Calculated properties

Q: What does ωB97X-D3(BJ) give for gaseous SBr2⁺ (doublet, cation of: sulfur dibromide)?
A: The distance from the sulfur centre to a ligand bromine atom is 2.087 Å and the bromine–sulfur–bromine angle is 107 °.